Formula & Case & Method & Remark & Mean d(C-Mo) of the bonds to the surface [Å] & Mean d(O-Mo) of the bonds to the surface [Å] & Mean Bader charge of the largest adsorbed fragment of a molecule [e] & Δμ$_z$ of the cell relative to the uninhibited surface, with z along the outward normal and positive meaning positive end outward [e Å] \\
\hline
clean Mo(110) surface & full inhibitor layer of butanoic acid (bound by nPrCOOH → C4H7O* + O* + ½ H2), 1.54 nm² periodic slab, molecular surface concentration 3.9 nm⁻² & r2SCAN+rVV10 & the first product reacted further & 2.28 & 2.17 & -1.04 & 0.63 \\